Calculated properties

Within HSE, CCr2GeLaSi (P4mm, No. 99) (remark: doubtful: it includes the strain energy of another functional's geometry) is found to have an energy of mixing from LaCr2Si2C and LaCr2Ge2C in the P4/mmm structure of 3.541 meV/atom.

C2Cr4GeLa2Si3 (I4mm, No. 107) was studied in HSE (remark: doubtful: it includes the strain energy of another functional's geometry), where its energy of mixing from LaCr2Si2C and LaCr2Ge2C in the P4/mmm structure equals 2.472 meV/atom.